{"formula": "CNNbTa", "sg": "R3m, no. 160", "case": "neutral vacancy on the C sublattice, 28-atom cell, from the pure elements", "xc": "MACE-MPA-0 (machine-learned potential)", "defect formation energy [eV]": 0.68}
{"formula": "face-centered cubic Pt", "case": "neutral H interstitial, 27-atom cell, from the pure elements", "xc": "PET-OMat-S (machine-learned potential)", "defect formation energy [eV]": 0.49}
{"formula": "SSe3TeZn5", "sg": "Imm2, no. 44", "case": "neutral vacancy on the Zn sublattice (site 2 of 5), 30-atom cell, from the pure elements", "xc": "GGA-PBE", "defect formation energy [eV]": 2.17}
{"formula": "O3W", "sg": "Pm-3m, no. 221", "case": "neutral vacancy on the W sublattice, 32-atom cell, W-rich", "xc": "GGA-PBE", "remark": "doubtful: it includes the strain energy of another functional's geometry", "defect formation energy [eV]": 18.11}
{"formula": "Hf3Si3N8", "sg": "R3", "case": "neutral Hf vacancy, 28-atom cell, from the pure elements", "xc": "PET-OMat-S (machine-learned potential)", "defect formation energy [eV]": 10.90}
{"formula": "Al2As3Ga2Sb", "sg": "Amm2, no. 38", "case": "neutral antisite As on the Sb sublattice, 48-atom cell, from the pure elements", "xc": "SevenNet-l3i5 (machine-learned potential)", "defect formation energy [eV]": -0.70}
{"formula": "Mo2SSe7W2", "sg": "P3m1, no. 156", "case": "neutral vacancy on the Se sublattice (site 4 of 7), 36-atom cell, from the pure elements", "xc": "PET-OMat-S+D3(BJ) (machine-learned potential)", "defect formation energy [eV]": 3.36}
{"formula": "SiTi", "sg": "Cmmm, no. 65", "case": "neutral antisite Si on the Ti sublattice, 32-atom cell, Si-rich", "xc": "MACE-MPA-0 (machine-learned potential)", "defect formation energy [eV]": 0.27}